DFT results

formula & space group & method & CIELAB lightness & a* & colour coordinate b* & C*ab \\
\hline
CaAg3Al5 & Cmcm & r2SCAN & 84 & 1 & -1 & 1 \\